Computed values

We ran rev-vdW-DF2 on WMo3Se8 [Pmm2, orthorhombic] (-1.2% equibiaxial strain in (010)) and found that its mean atomic volume is 20.2 Å³ per atom. When K2TaNbS6 [P4/mmm] is calculated with PBE, the average DOS within approximately ±0.2 eV of the Fermi level is 0.338 states/eV per atom and the relative energy vs. the Pmm2 polymorph is 18.45 meV/atom.